At the GAM level, Al4 As3 Bi1 (space group P-43m, cubic) shows an enthalpy of formation of 0.34 eV atom⁻¹. According to LDA, Cs1 I2 K2 O1 Rb1 (space group I4mm, tetragonal) (remark: doubtful: it includes the strain energy of another functional's geometry) has an enthalpy of formation of -1.59 eV atom⁻¹. According to r²SCAN, WRh3Al4 intermetallic (space group Pmmm, orthorhombic) has an enthalpy of formation of -0.80 eV atom⁻¹. At the HSE06 level, Y3AgO6 (space group P2/m) (remark: doubtful: it includes the strain energy of another functional's geometry) shows an enthalpy of formation of -2.73 eV atom⁻¹. According to optB88-vdW, the calcium lead sulfide CaPbS2 (space group C2/m, monoclinic) (remark: doubtful: it includes the strain energy of another functional's geometry) has an enthalpy of formation of -1.57 eV atom⁻¹. According to PBEsol, the scandium titanium nitride Sc2TiN2 (space group Immm, orthorhombic) has an enthalpy of formation of -1.62 eV atom⁻¹. At the WC level, YPt2Al intermetallic (space group P63/mmc, hexagonal) (remark: doubtful: it includes the strain energy of another functional's geometry) shows an enthalpy of formation of -1.18 eV atom⁻¹. According to HSE06, Cd1 Hg1 Se3 Te1 Zn2 (space group P1, triclinic) has an enthalpy of formation of -0.65 eV atom⁻¹. At the WC level, Lu2 Se7 Si2 (space group C2/m, monoclinic) shows an enthalpy of formation of -0.84 eV atom⁻¹. At the WC level, MoAl intermetallic (space group Pmma, orthorhombic) (remark: doubtful: it includes the strain energy of another functional's geometry) shows an enthalpy of formation of -0.11 eV atom⁻¹. According to PBEsol, the rubidium cadmium zinc phosphide Rb2CdZnP2 (space group P-6m2, hexagonal) has an enthalpy of formation of -0.34 eV atom⁻¹. At the PET-MAD-S 1.6 (machine-learned potential) level, the potassium silver selenide KAgSe (space group P63/mmc, hexagonal) shows an enthalpy of formation of -0.84 eV atom⁻¹. According to r²SCAN, GaAl2Sb3 (space group Immm) has an enthalpy of formation of 0.07 eV atom⁻¹. At the optB88-vdW level, ZrAuAg2 intermetallic (space group I-4m2, tetragonal) (remark: doubtful: it includes the strain energy of another functional's geometry) shows an enthalpy of formation of -0.24 eV atom⁻¹. According to r²SCAN, Ca4 F3 H5 (space group P-43m, cubic) has an enthalpy of formation of -1.99 eV atom⁻¹. At the LDA level, Co3 Ga1 Hf3 In2 Ni3 (space group Imm2, orthorhombic) (remark: doubtful: it includes the strain energy of another functional's geometry) shows an enthalpy of formation of -0.43 eV atom⁻¹. According to LDA, the sodium selenide Na2Se5 (space group C2/m, monoclinic) (remark: doubtful: it includes the strain energy of another functional's geometry) has an enthalpy of formation of -0.46 eV atom⁻¹. According to rVV10, Mo2 S7 Se1 W2 (space group P3m1, trigonal) has an enthalpy of formation of -0.88 eV atom⁻¹. At the PBEsol level, the potassium palladium selenide K2PdSe2 (space group Cmc21, orthorhombic) shows an enthalpy of formation of -0.88 eV atom⁻¹. According to r2SCAN+D3(BJ), ScAgTe2 (space group P-4m2) has an enthalpy of formation of -0.84 eV atom⁻¹. At the r²SCAN level, Cd4 S1 Se2 Te1 (space group C2/m, monoclinic) shows an enthalpy of formation of -0.60 eV atom⁻¹. According to HSE06, the potassium palladium telluride K2Pd3Te4 (space group Fmmm, orthorhombic) has an enthalpy of formation of -0.81 eV atom⁻¹. According to optPBE-vdW, Ge3 Ru2 Si1 (space group P3m1, trigonal) has an enthalpy of formation of 0.18 eV atom⁻¹. According to PBEsol, the hafnium tin oxide HfSnO4 (space group P-421m, tetragonal) has an enthalpy of formation of -2.59 eV atom⁻¹.